DFT results

Compound  Case  Functional  Mean bond length from In to the ligand's phenolic O [Å]  Average In–OH₂ bond length [Å]  Number of solute–H···OH₂ hydrogen bonds to the outer waters  Count of accepted hydrogen bonds from outer-sphere water
[In(C₆H₅O)(H₂O)₅]²⁺ complex in water  octahedral, singlet, ligand bound by 1 phenolic O; ligand, in any protonation state: phenolate  B3LYP-D4/C-PCM with 12 explicit outer waters  2.114  2.220  10  4